DFT results

Ge:Ga (Fd-3m, [Ga] = 8.1×10²⁰ cm⁻³, 1.85% of Ge sites) (periodic array of neutral dopants, at the undoped r2SCAN lattice, no spin-orbit coupling, conduction band edge taken at L) was studied in HSE06 on r2SCAN geometries (remark: this method missed its lab check), where its rise of the absorption edge (undoped host with as many holes in rigid bands) equals 0.669 eV, its optical effective mass (undoped host with as many holes in rigid bands) equals 0.296 m_e and its unscreened plasma energy (undoped host with as many holes in rigid bands) equals 1.94 eV.
Within DFT (r2SCAN), Ge:Al (Fd-3m, [Al] = 3.4×10²⁰ cm⁻³, 0.781% of Ge sites) (periodic array of neutral dopants, at the undoped r2SCAN lattice, no spin-orbit coupling, conduction band edge taken at L) (remark: the same calculation in HSE06 missed its lab check) is found to have a rise of the absorption edge (undoped host with as many holes in jellium) of 0.425 eV, an optical effective mass (undoped host with as many holes in jellium) of 0.267 m_e and a unscreened plasma energy (undoped host with as many holes in jellium) of 1.33 eV.
Ti-substituted β-Ga$_{2}$O$_{3}$ (C2/m, Ti on Ga sites, Ti/(Ti+Ga) = 4.17 at.%, 1.6×10²¹ cm⁻³) (periodic array of neutral dopants, site beside 6 O, at the undoped r2SCAN lattice, site symmetry m, no spin-orbit coupling) was studied in LAK on r2SCAN geometries (remark: the same calculation in HSE06 missed its lab check; dopant states pin the Fermi level, so the carrier count is an estimate), where its rise of the absorption edge (undoped host with as many electrons in rigid bands) equals 0.137 eV, its optical effective mass (undoped host with as many electrons in rigid bands) equals 0.289 m_e and its unscreened plasma energy (undoped host with as many electrons in rigid bands) equals 0.389 eV.
InP (F-43m) with 6.25% of the P atoms replaced by S (1.2×10²¹ cm⁻³) (periodic array of neutral dopants, at the undoped r2SCAN+rVV10 lattice, no spin-orbit coupling) was studied in DFT (r2SCAN) (remark: the same calculation in HSE06 missed its lab check; the sampled k-points may miss some valleys), where its rise of the absorption edge (undoped host with as many electrons in jellium) equals 1.107 eV, its optical effective mass (undoped host with as many electrons in jellium) equals 0.300 m_e and its unscreened plasma energy (undoped host with as many electrons in jellium) equals 2.37 eV.
As-doped Ge (Fd-3m, 3.12 at.% substitutional As, 1.4×10²¹ cm⁻³) (periodic array of neutral dopants, at the undoped r2SCAN lattice, no spin-orbit coupling, conduction band edge taken at L) was studied in DFT (r2SCAN) (remark: the same calculation in HSE06 missed its lab check; the sampled k-points may miss some valleys), where its rise of the absorption edge (undoped host with as many electrons in jellium) equals 0.621 eV, its optical effective mass (undoped host with as many electrons in jellium) equals 0.201 m_e and its unscreened plasma energy (undoped host with as many electrons in jellium) equals 3.06 eV.
Within DFT (r2SCAN), heavily iodine-doped ZnO (P63mc, 2.78% of the oxygen replaced, 1.2×10²¹ dopant atoms/cm³) (periodic array of neutral dopants, at the undoped r2SCAN lattice, no spin-orbit coupling) (remark: the same calculation in HSE06 missed its lab check) is found to have a rise of the absorption edge (undoped host with as many electrons in rigid bands) of 1.353 eV, an optical effective mass (undoped host with as many electrons in rigid bands) of 0.470 m_e and a unscreened plasma energy (undoped host with as many electrons in rigid bands) of 1.86 eV.
Within LAK on r2SCAN geometries, Si-doped InP (F-43m, 6.1×10²⁰ cm⁻³, 3.12% of P sites substituted) (periodic array of neutral dopants, at the undoped r2SCAN+rVV10 lattice, no spin-orbit coupling) (remark: the same calculation in HSE06 missed its lab check) is found to have a rise of the absorption edge (undoped host with as many holes in rigid bands) of 0.315 eV, an optical effective mass (undoped host with as many holes in rigid bands) of 0.551 m_e and a unscreened plasma energy (undoped host with as many holes in rigid bands) of 1.24 eV.
Within LAK on r2SCAN geometries, Ti-doped β-Ga$_{2}$O$_{3}$ (C2/m, 2.5% of Ga sites substituted, 9.5×10²⁰ cm⁻³) (periodic array of neutral dopants, site beside 6 O, at the undoped r2SCAN lattice, no spin-orbit coupling) (remark: the same calculation in HSE06 missed its lab check; dopant states pin the Fermi level, so the carrier count is an estimate) is found to have a rise of the absorption edge (undoped host with as many electrons in rigid bands) of 0.127 eV, an optical effective mass (undoped host with as many electrons in rigid bands) of 0.287 m_e and a unscreened plasma energy (undoped host with as many electrons in rigid bands) of 0.371 eV.
InAs (F-43m) with Mg on 3.7% of the In sites (6.6×10²⁰ cm⁻³) (periodic array of neutral dopants, at the undoped r2SCAN+rVV10 lattice, no spin-orbit coupling) was studied in TASK on r2SCAN geometries (remark: the same calculation in HSE06 missed its lab check), where its rise of the absorption edge (undoped host with as many holes in rigid bands) equals 0.403 eV, its optical effective mass (undoped host with as many holes in rigid bands) equals 0.464 m_e and its unscreened plasma energy (undoped host with as many holes in rigid bands) equals 1.40 eV.
heavily lutetium-doped ZnO (P63mc, 2.78% of the zinc replaced, 1.2×10²¹ dopant atoms/cm³) (periodic array of neutral dopants, at the undoped r2SCAN lattice, no spin-orbit coupling) was studied in DFT (r2SCAN) (remark: the same calculation in HSE06 missed its lab check), where its rise of the absorption edge (undoped host with as many electrons in rigid bands) equals 1.353 eV, its optical effective mass (undoped host with as many electrons in rigid bands) equals 0.470 m_e and its unscreened plasma energy (undoped host with as many electrons in rigid bands) equals 1.86 eV.
Within LAK on r2SCAN geometries, GaN (space group P63mc) with 2.08% Zn occupancy of the Ga sites (9.2×10²⁰ Zn atoms per cm³) (periodic array of neutral dopants, at the undoped r2SCAN lattice, no spin-orbit coupling) (remark: the same calculation in HSE06 missed its lab check) is found to have a rise of the absorption edge (undoped host with as many holes in rigid bands) of 0.227 eV, an optical effective mass (undoped host with as many holes in rigid bands) of 1.47 m_e and a unscreened plasma energy (undoped host with as many holes in rigid bands) of 0.927 eV.
Within LAK on r2SCAN geometries, InGaZnO4 (R3m) with Hf on 6.25% of the Ga sites (7.7×10²⁰ cm⁻³) (crystal with Ga and Zn in separate layers, periodic array of neutral dopants, at the undoped r2SCAN lattice, no spin-orbit coupling) (remark: the same calculation in HSE06 missed its lab check) is found to have a rise of the absorption edge (undoped host with as many electrons in rigid bands) of 0.979 eV, an optical effective mass (undoped host with as many electrons in rigid bands) of 0.394 m_e and a unscreened plasma energy (undoped host with as many electrons in rigid bands) of 1.64 eV.
Within TASK on r2SCAN geometries, InAs (F-43m) with 6.25% of the In atoms replaced by Cd (1.1×10²¹ cm⁻³) (periodic array of neutral dopants, at the undoped r2SCAN+rVV10 lattice, no spin-orbit coupling) (remark: the same calculation in HSE06 missed its lab check) is found to have a rise of the absorption edge of 0.570 eV, an optical effective mass of the holes of 0.490 m_e and a unscreened plasma energy of 1.77 eV.
Within LAK on r2SCAN geometries, Sn-doped InAs (F-43m, 5.6×10²⁰ cm⁻³, 3.12% of In sites substituted) (periodic array of neutral dopants, at the undoped r2SCAN+rVV10 lattice, no spin-orbit coupling) (remark: the same calculation in HSE06 missed its lab check; the sampled k-points may miss some valleys) is found to have a rise of the absorption edge (undoped host with as many electrons in jellium) of 1.282 eV, an optical effective mass (undoped host with as many electrons in jellium) of 0.251 m_e and a unscreened plasma energy (undoped host with as many electrons in jellium) of 1.75 eV.
Sn-doped GaAs (F-43m, 3.4×10²⁰ cm⁻³, 1.56% of Ga sites substituted) (periodic array of neutral dopants, at the undoped r2SCAN lattice, no spin-orbit coupling) was studied in LAK on r2SCAN geometries (remark: the same calculation in HSE06 missed its lab check), where its rise of the absorption edge (undoped host with as many electrons in rigid bands) equals 0.524 eV, its optical effective mass (undoped host with as many electrons in rigid bands) equals 0.191 m_e and its unscreened plasma energy (undoped host with as many electrons in rigid bands) equals 1.58 eV.
Within HSE06 on r2SCAN geometries, heavily aluminum-doped ZnO (P63mc, 2.78% of the zinc replaced, 1.2×10²¹ dopant atoms/cm³) (periodic array of neutral dopants, at the undoped r2SCAN lattice, no spin-orbit coupling) (remark: this method missed its lab check) is found to have a rise of the absorption edge (undoped host with as many electrons in rigid bands) of 1.320 eV, an optical effective mass (undoped host with as many electrons in rigid bands) of 0.447 m_e and a unscreened plasma energy (undoped host with as many electrons in rigid bands) of 1.90 eV.
Within LAK on r2SCAN geometries, Ge (Fd-3m) with P on 0.463% of the Ge sites (2.0×10²⁰ cm⁻³) (periodic array of neutral dopants, at the undoped r2SCAN lattice, no spin-orbit coupling, conduction band edge taken at L) (remark: the same calculation in HSE06 missed its lab check) is found to have a rise of the absorption edge (undoped host with as many electrons in rigid bands) of 0.170 eV, an optical effective mass (undoped host with as many electrons in rigid bands) of 0.152 m_e and a unscreened plasma energy (undoped host with as many electrons in rigid bands) of 1.36 eV.
Within HSE06 on r2SCAN geometries, GaAs (F-43m) with S on 3.7% of the As sites (8.1×10²⁰ cm⁻³) (periodic array of neutral dopants, at the undoped r2SCAN lattice, no spin-orbit coupling) (remark: this method missed its lab check) is found to have a rise of the absorption edge (undoped host with as many electrons in rigid bands) of 0.811 eV, an optical effective mass (undoped host with as many electrons in rigid bands) of 0.204 m_e and a unscreened plasma energy (undoped host with as many electrons in rigid bands) of 2.34 eV.
Ge (Fd-3m) with Ga on 3.12% of the Ge sites (1.4×10²¹ cm⁻³) (periodic array of neutral dopants, at the undoped r2SCAN lattice, no spin-orbit coupling, conduction band edge taken at L) was studied in TASK on r2SCAN geometries (remark: the same calculation in HSE06 missed its lab check), where its rise of the absorption edge equals 0.927 eV, its optical effective mass of the holes equals 0.296 m_e and its unscreened plasma energy equals 2.52 eV.
Within LAK on r2SCAN geometries, GaAs (F-43m) with Si on 3.7% of the As sites (8.1×10²⁰ cm⁻³) (periodic array of neutral dopants, at the undoped r2SCAN lattice, no spin-orbit coupling) (remark: the same calculation in HSE06 missed its lab check) is found to have a rise of the absorption edge of 0.399 eV, an optical effective mass of the holes of 0.431 m_e and a unscreened plasma energy of 1.61 eV.
Within HSE06 on r2SCAN geometries, Se-doped GaAs (F-43m, 6.9×10²⁰ cm⁻³, 3.12% of As sites substituted) (periodic array of neutral dopants, at the undoped r2SCAN lattice, no spin-orbit coupling) (remark: this method missed its lab check; the sampled k-points may miss some valleys) is found to have a rise of the absorption edge (undoped host with as many electrons in jellium) of 0.771 eV, an optical effective mass (undoped host with as many electrons in jellium) of 0.194 m_e and a unscreened plasma energy (undoped host with as many electrons in jellium) of 2.21 eV.
Within LAK on r2SCAN geometries, Si-substituted β-Ga$_{2}$O$_{3}$ (C2/m, Si on Ga sites, Si/(Si+Ga) = 8.33 at.%, 3.2×10²¹ cm⁻³) (periodic array of neutral dopants, site beside 4 O, at the undoped r2SCAN lattice, no spin-orbit coupling) (remark: the same calculation in HSE06 missed its lab check) is found to have a rise of the absorption edge (undoped host with as many electrons in rigid bands) of 1.893 eV, an optical effective mass (undoped host with as many electrons in rigid bands) of 0.587 m_e and a unscreened plasma energy (undoped host with as many electrons in rigid bands) of 2.73 eV.
Ge:As (Fd-3m, [As] = 3.4×10²⁰ cm⁻³, 0.781% of Ge sites) (periodic array of neutral dopants, at the undoped r2SCAN lattice, no spin-orbit coupling, conduction band edge taken at L) was studied in TASK on r2SCAN geometries (remark: the same calculation in HSE06 missed its lab check; the sampled k-points may miss some valleys), where its rise of the absorption edge (undoped host with as many electrons in jellium) equals 0.370 eV, its optical effective mass (undoped host with as many electrons in jellium) equals 0.149 m_e and its unscreened plasma energy (undoped host with as many electrons in jellium) equals 1.78 eV.
Within DFT (r2SCAN), InAs (F-43m) with Be on 3.12% of the In sites (5.6×10²⁰ cm⁻³) (periodic array of neutral dopants, at the undoped r2SCAN+rVV10 lattice, no spin-orbit coupling) (remark: the same calculation in HSE06 missed its lab check) is found to have a rise of the absorption edge of 0.427 eV, an optical effective mass of the holes of 0.487 m_e and a unscreened plasma energy of 1.25 eV.